cubic HfC (space group Fm-3m), point defect Co_i by PBEsol on r²SCAN geometries (remark: not checked against measurements) -> solution energy (against bulk Co) 5.77 eV
cubic ScAl (space group Pm-3m), point defect Cr_Sc by PBEsol on r²SCAN geometries (remark: not checked against measurements) -> solution energy (against bulk Cr and bulk Sc) 1.66 eV
Ru interstitial in a-Sc2O3, q = -1 e, Fermi level in mid-gap, arithmetic mean over the global-minimum sites of the cells by PBEsol on r²SCAN geometries (remark: not checked against measurements; a learned potential made the glass) -> solution energy (against bulk Ru) 4.64 eV, solution energy (against a free Ru atom) -3.12 eV
Re (space group P63/mmc), Be on Re's site by PBEsol on r²SCAN geometries (remark: not checked against measurements) -> solution energy (against bulk Be) 0.82 eV
orthorhombic NiSi (space group Pnma), point defect Nb_Si by r2SCAN (remark: not checked against measurements) -> solution energy (against bulk Nb and bulk Si) 1.84 eV
hexagonal Pd2Si (space group P-62m), point defect Be_i by RPBE on r²SCAN geometries (remark: not checked against measurements) -> solution energy (against bulk Be) -0.16 eV
hexagonal Ta2AlC (space group P63/mmc), point defect Sn_C by r2SCAN (remark: not checked against measurements) -> solution energy (against bulk Sn and diamond) 9.49 eV
Rh interstitial in a-Ga2O3, net charge 0, mean of per-cell minimum-energy sites by r2SCAN (remark: not checked against measurements; a learned potential made the glass; charge or spin leaves the guest in some cells) -> solution energy (against bulk Rh) 1.85 eV, solution energy (against a free Rh atom) -3.55 eV
ZrSi2 (space group Cmcm), Be on Si's site, the lowest of the inequivalent sites by optB86b-vdW on r²SCAN geometries (remark: not checked against measurements) -> solution energy (against bulk Be and bulk Si) 0.08 eV
Al (aluminium) (space group Fm-3m), substitutional Bi atom by optB86b-vdW on r²SCAN geometries (remark: not checked against measurements) -> solution energy (against bulk Bi) 1.76 eV
trigonal Ta2C (space group P-3m1), point defect Sb_C by optB86b-vdW on r²SCAN geometries (remark: not checked against measurements) -> solution energy (against bulk Sb and diamond) 8.65 eV
cubic Cu (space group Fm-3m), point defect Br_i, Br at its most stable position, relative to Br2 gas by r²SCAN+rVV10 on rescaled r²SCAN geometries (remark: not checked against measurements; the small cell strains the interstitial, raising its energy) -> solution energy (without zero-point energy) 5.59 eV, solution energy (with zero-point energy from r2SCAN) 5.62 eV
cubic RuSi (space group Pm-3m), point defect Re_Ru by optB86b-vdW on r²SCAN geometries (remark: not checked against measurements) -> solution energy (against bulk Re and bulk Ru) 0.67 eV
TiN (space group Fm-3m), interstitial Cr by optB86b-vdW on r²SCAN geometries (remark: not checked against measurements) -> solution energy (against bulk Cr) 7.39 eV
an extra W atom in amorphous Zr2Al2O7, charge 0, mean over cells' lowest sites by DD-PBE0 on r²SCAN geometries (remark: not checked against measurements; a learned potential made the glass; an electronic state is unsure) -> solution energy (against a free W atom) -2.85 eV
orthorhombic MoN (space group Pnma), point defect Be_N, chemical-potential range limited by precipitation of the pure elements or by vacancies forming spontaneously, without other compounds as competing phases by RPBE on r²SCAN geometries (remark: not checked against measurements; the perfect host can distort, which makes this less sure) -> solution energy (Mo-rich, Be from bulk Be) 1.77 eV, solution energy (N-rich, Be from bulk Be) 2.21 eV
TiTaN2 (space group I41/amd), interstitial Ag, an ordered alloy by PBEsol on r²SCAN geometries (remark: not checked against measurements; it pushes an atom of N off its site) -> solution energy (against bulk Ag) 11.43 eV
cubic ZrC (space group Fm-3m), point defect Os_C, chemical-potential range limited by precipitation of the pure elements or by vacancies forming spontaneously, without other compounds as competing phases by r2SCAN (remark: not checked against measurements) -> solution energy (Zr-rich, Os from bulk Os) 6.17 eV, solution energy (C-rich, Os from bulk Os) 7.31 eV
Co interstitial in a-Y2O3, q = +2 e, Fermi level in mid-gap, arithmetic mean over the global-minimum sites of the cells by r²SCAN+rVV10 on r²SCAN geometries (remark: not checked against measurements; a learned potential made the glass; the glass settled further in some cells) -> solution energy (against bulk Co) 0.73 eV, solution energy (against a free Co atom) -4.17 eV
cubic NiSi2 (space group Fm-3m), point defect O_i, O incorporated from H2O with loss of H2, at its preferred site coordinated to 2 Si and 1 Ni by PBEsol on rescaled r²SCAN geometries (remark: not checked against measurements) -> solution energy (without zero-point energy) 1.65 eV, solution energy (with zero-point energy from r2SCAN) 1.45 eV
hexagonal NbSi2 (space group P6222), point defect Ag_Si by r2SCAN (remark: not checked against measurements) -> solution energy (against bulk Ag and bulk Si) 2.25 eV
Au (space group Fm-3m), Ni on Au's site by r2SCAN (remark: not checked against measurements) -> solution energy (against bulk Ni) 0.46 eV
W (space group Pm-3n), V on W's site, the lowest of the inequivalent sites by PBEsol on r²SCAN geometries (remark: not checked against measurements) -> solution energy (against bulk V) -0.21 eV
ZrB2 (space group P6/mmm), F trapped at a vacancy of B, F next to 3 Zr and 4 B, including the vacancy's formation, F taken from HF with release of H2, removed B referred to the pure element by r2SCAN (remark: not checked against measurements) -> solution energy (without zero-point energy) 5.33 eV, solution energy (with zero-point energy) 5.30 eV
Ir interstitial in a-TiSi2O6, q = +2 e, Fermi level in mid-gap, arithmetic mean over the global-minimum sites of the cells by PBEsol on r²SCAN geometries (remark: not checked against measurements; a learned potential made the glass; the glass settled further in some cells) -> solution energy (against bulk Ir) 3.92 eV, solution energy (against a free Ir atom) -4.46 eV
Mn interstitial in a-Si2N2O, net charge 0, mean of per-cell minimum-energy sites by HSE06 on r²SCAN geometries (remark: not checked against measurements; a learned potential made the glass; the guest binds to a flaw of the glass in some cells; the glass settled further in some cells) -> solution energy (against a free Mn atom) -2.03 eV
MoP (space group P-6m2), Si on Mo's site by r2SCAN (remark: not checked against measurements) -> solution energy (against bulk Si and bulk Mo) 4.17 eV
tetragonal Ru2Al3 (space group I4/mmm), point defect Cu_Al, lowest-energy inequivalent site, rich limits bounded by the elemental phases or spontaneous vacancy formation, competing compounds not considered by optB86b-vdW on r²SCAN geometries (remark: not checked against measurements) -> solution energy (Ru-rich, Cu from bulk Cu) 0.52 eV, solution energy (Al-rich, Cu from bulk Cu) 1.64 eV
an extra Y atom in amorphous Ru80P20, relaxed from the largest voids, mean over sites by r2SCAN (remark: not checked against measurements; a learned potential made the glass) -> solution energy (against bulk Y) -0.41 eV
cubic RuAl (space group Pm-3m), point defect Re_Ru, chemical-potential range limited by precipitation of the pure elements or by vacancies forming spontaneously, without other compounds as competing phases by RPBE on r²SCAN geometries (remark: not checked against measurements) -> solution energy (Ru-rich, Re from bulk Re) 1.22 eV, solution energy (Al-rich, Re from bulk Re) -0.04 eV
cubic NbC (space group Fm-3m), point defect Sb_C by RPBE on r²SCAN geometries (remark: not checked against measurements; the ideal crystal is unstable in this method) -> solution energy (against bulk Sb and diamond) 6.92 eV
TiSi2 (space group Cmcm), W on Ti's site by RPBE on r²SCAN geometries (remark: not checked against measurements) -> solution energy (against bulk W and bulk Ti) 1.77 eV